Calculations on Bi₆O₁₂Ru (P1̄, #2) with r2SCAN yield a dω_max/dP of 1.3 cm-1/GPa, a Grüneisen parameter γi of the highest-wavenumber mode of 0.16, a lowest mode Grüneisen constant from 50 cm-1 upwards of -0.69 and a bulk modulus of elasticity of 79 GPa.

Calculations on Li₇O₆Ta (R3, #146) with r2SCAN yield a dω_max/dP of 6.5 cm-1/GPa, a Grüneisen parameter γi of the highest-wavenumber mode of 0.89, a lowest mode Grüneisen constant from 50 cm-1 upwards of 0.86 and a bulk modulus of elasticity of 103 GPa.